First-principles data

clean TaC(100) surface with an adsorbed Sb_2 cluster, lowest-energy flat-lying configuration by r²SCAN+rVV10 (remark: the flat form may be barely stable, or a saddle) => shortest Sb-Sb distance within the cluster 2.80 Å, shortest distance to a surface C atom 2.72 Å, net Bader charge on the cluster -0.41 e, net Hirshfeld spin moment on the cluster 0.0 μB, adhesion energy against the free cluster frozen in this shape (positive if bound) 3.30 eV
a 6-atom Sb cluster on bare GaAs(110), lowest flat-lying form by r²SCAN+rVV10 => shortest Sb-Sb distance within the cluster 2.83 Å, shortest distance to a surface Ga atom 2.62 Å, net Bader charge on the cluster 0.25 e, net Hirshfeld spin moment on the cluster 0.0 μB, adhesion energy against the free cluster frozen in this shape (positive if bound) 7.36 eV